Computed values

Al3AsP2 [P3m1, no. 156] by r²SCAN+D3(BJ) -> hole mass (harmonic mean over directions) 0.336 m_e
CGe2Si2Sn [I-4m2, no. 119], biaxially strained by +1.6% in the (001) plane by PBEsol -> mean in-plane stress, positive in tension 1.391 GPa
AuPb4 [Ccce, no. 68], initial space group Aea2 by LDA -> density of states within about 0.2 eV of the Fermi level 0.504 states/eV per atom, energy relative to the Ccce structure 0.000 meV/atom
CuAu-ordered GaInSb2 [P-4m2, no. 115] by LDA -> volume 30.7 Å³ per atom